## α-cristobalite SiO₂(101) with a single-silanol density of 4.9 nm⁻², band of the bend of CH bonded to two O (mixed with the antisymmetric O-C stretch of CH bonded to two O; the higher in wavenumber of 2 such; one mode per cell) at the reacting site after the step O-Ru(C5H5)* + HCOOH → O-Ru(O2CH)* + CpH (earlier: RuCp2 binds at O-H and loses Cp as CpH), 1.6 nm² cell
PBEsol results
remark: such values missed their lab check in r2SCAN+rVV10; the product may have lower forms
ω_harm: 1236 cm^-1

## α-Al₂O₃, C(Al)-F(O) complex, charge +3, C1 symmetry, local vibrational mode: the 2nd highest of 3
RPBE at r2SCAN's lattice results
remark: its lab check passed, but had no case like this
harmonic vibrational wavenumber: 1366 cm^-1

## ZrHfO₄ (Pc), W(Hf)-Hᵢ complex, polar orthorhombic phase, Hf and Zr in alternate (001) planes, charge +1, C1 symmetry, local vibrational mode: the 2nd highest of 3, a bend or wag of H across its bond to O
PBEsol at r2SCAN's lattice results
harmonic vibrational wavenumber: 964 cm^-1

## HfO2 (Pca21), Y on Hf's site next to interstitial H, charge 0, C1 symmetry, local vibrational mode: the 2nd highest of 2, a bend or wag of H across its bond to O
HSE06 at r2SCAN's lattice results
harmonic vibrational wavenumber: 977 cm^-1

## hexagonal GaN, S(N)-V(N) complex, charge +1, C1 symmetry, local vibrational mode: the 2nd highest of 3, in a phonon gap
HSE06 at r2SCAN's lattice results
remark: its lab check passed, but had no case like this
harmonic vibrational wavenumber: 385 cm^-1

## zinc-blende InP (F-43m), C on P's site next to P on In's site, charge +1, C3v symmetry, local vibrational mode: the 3rd highest of 8 found about its light atoms
PBEsol at r2SCAN's lattice results
remark: further local modes may be missing; may lie within the host's longitudinal optical band
harmonic frequency calculated in the 64-atom host supercell with one k-point: 336 cm^-1

## bare W(110), band of the bend of CH bonded to two C and Ru (the 6th highest in wavenumber of 6 such; 3 modes per cell) at the reacting site after the step RuCp2 → Ru(C5H5)* + C5H5*, 1.1 nm² cell
r2SCAN+rVV10 results
remark: such values missed their lab check in r2SCAN+rVV10; the product may have lower forms
intensity-weighted band centre (harmonic): 785 cm^-1
harmonic wavenumber after deuteration (H → D): 599 cm^-1

## amorphous InGaZnO4 with 6.9 OH per nm², band of the bend of OH bonded to Ga (the lower in wavenumber of 2 such; one mode per cell) at the reacting site before the step O-H* + O-ZnEt* → (O)2Zn* + C2H6 (earlier: ZnEt2 binds at O-H and loses Et as C2H6), 1.2 nm² cell
r2SCAN+rVV10 results
remark: such values missed their lab check in r2SCAN+rVV10; one small patch, and a learned potential made the glass
ω_harm: 825 cm^-1

## NH₂/NH-terminated β-Si₃N₄(0001) (6.0 NH₂ nm⁻², 6.0 NH nm⁻²), band of the antisymmetric Si-N stretch of NH bonded to two Si (2 modes per cell) at the reacting site before the step N-H* + HfBr4 → N-HfBr3* + HBr, 1.5 nm² cell
r2SCAN+rVV10 results
remark: such values missed their lab check in r2SCAN+rVV10; less sure, as it couples to atoms that were held
intensity-weighted band centre (harmonic): 948 cm^-1

## Si(100)-(2×1) with coadsorbed NH₂ and H (one pair per dimer, all NH₂ along one edge of the dimer row), band of the bend of SiH bonded to three Si (2 modes per cell) at the reacting site after the step N-H* + Hf(NEtMe)4 → N-Hf(NEtMe)3* + HNEtMe, 1.2 nm² cell
rev-vdW-DF2 results
remark: the product may have lower forms
intensity-weighted band centre (harmonic): 582 cm^-1

## 4H-SiC, N(C)-Nᵢ complex, 4H polytype, charge +1, Cs symmetry, local vibrational mode: the highest of 5, mainly a stretch of C-N
RPBE at r2SCAN's lattice results
harmonic vibrational wavenumber: 1289 cm^-1

## Ge(100)-(2×1), with one SH and one H on each dimer, and every SH on the same side of the row, band of the rock of CH3 bonded to N (mixed with the antisymmetric deformation of CH3 bonded to N; the highest in wavenumber of 3 such; 3 modes per cell) at the reacting site after the step S-H* + Hf(NMe2)4 → S-Hf(NMe2)3* + HNMe2, 1.3 nm² cell
PBEsol results
remark: the product may have lower forms
intensity-weighted band centre (harmonic): 1241 cm^-1

## hydroxylated (111) surface of bixbyite Y₂O₃ with a bridging OH density of 3.1 nm⁻², band of the antisymmetric C-H stretch of CH3 bonded to Si (6 modes per cell) at the reacting site after the step O-H* + SiMe3(NMe2) → O-SiMe3* + HNMe2, 1.9 nm² cell
PBEsol results
remark: such values missed their lab check in r2SCAN+rVV10; the product may have lower forms
intensity-weighted band centre (harmonic): 3008 cm^-1

## bixbyite In₂O₃, Zr(In)-Oᵢ complex, charge -1, C1 symmetry, local vibrational mode: the 2nd highest of 5
PBEsol at r2SCAN's lattice results
remark: its lab check passed, but had no case like this
harmonic frequency calculated in the 80-atom host supercell with one k-point: 685 cm^-1

## uncovered (111) face of rhodium, band of the C-C stretch of CH bonded to two C and Rh (mixed with the skeletal bend at Rh bonded to two C and 9 Rh; the 2nd highest in wavenumber of 3 such; one mode per cell) at the reacting site after the step RuCp2 → Ru(C5H5)* + C5H5*, 1.0 nm² cell
rev-vdW-DF2 results
remark: such values missed their lab check in r2SCAN+rVV10; the product may have lower forms
ω_harm: 971 cm^-1

## zinc-blende ZnSe, P(Se) defect, charge -1, Td symmetry, local vibrational mode: the only one, 3-fold degenerate
HSE06 at r2SCAN's lattice results
harmonic frequency calculated in the 64-atom host supercell with one k-point: 374 cm^-1

## uncovered (111) face of aluminum, band of the antisymmetric C-H stretch of CH3 bonded to N (the higher in wavenumber of 2 such; 10 modes per cell) at the reacting site after the step Hf(NMe2)4 → Hf(NMe2)3* + NMe2*, 1.1 nm² cell
rev-vdW-DF2 results
remark: such values missed their lab check in r2SCAN+rVV10; the product may have lower forms
intensity-weighted band centre (harmonic): 2945 cm^-1

## bare Ag(111), band of the rock of CH3 bonded to N (the highest in wavenumber of 3 such; one mode per cell) at the reacting site after the step SiMe3(NMe2) → SiMe3* + NMe2*, 1.2 nm² cell
rev-vdW-DF2 results
remark: such values missed their lab check in r2SCAN+rVV10; the product may have lower forms
ω_harm: 1167 cm^-1

## uncovered (110) face of molybdenum, band of the antisymmetric Mo-N stretch of N bonded to two C and two Mo (mixed with the skeletal bend at N bonded to two C and two Mo; one mode per cell) at the reacting site before the step NMe2* → NMe* + CH3* (earlier: NMe2 is adsorbed alone), 1.1 nm² cell
rev-vdW-DF2 results
remark: such values missed their lab check in r2SCAN+rVV10
ω_harm: 387 cm^-1

## bare Ir(111), band of the rock of CH3 bonded to Si (the highest in wavenumber of 3 such; 3 modes per cell) at the reacting site after the step SiHMe3 → SiMe3* + H*, 1.0 nm² cell
r2SCAN+rVV10 results
remark: such values missed their lab check in r2SCAN+rVV10; the product may have lower forms
intensity-weighted band centre (harmonic): 818 cm^-1
harmonic wavenumber after deuteration (H → D): 672 cm^-1

## w-AlN, Zr(Al)-Hᵢ complex, charge 0, Cs symmetry, local vibrational mode: the 3rd highest of 3
RPBE at r2SCAN's lattice results
harmonic vibrational wavenumber: 1253 cm^-1

## C (Fd3̄m), Nᵢ defect, charge -1, C2v symmetry, local vibrational mode: the 2nd highest of 2
RPBE at r2SCAN's lattice results
harmonic vibrational wavenumber: 1484 cm^-1